Computed values

## CoPtMn [Imm2]
LDA results
remark: doubtful
calculated band gap: 0.00 eV

## ZrV2S4Se2 [P-3m1], -2.25% biaxial strain in (0001), no Poisson relaxation
HISS results
net moment: 0.25 μB/atom

## Na2HgSiS4 [I-42m], with the lattice vectors of Na2HgSiSe4
HSE results
calculated smallest direct gap: 2.161 eV

## WC-type RuB, under biaxial strain of +1% in the (10-10) plane
r²SCAN results
volume: 10.2 Å³/atom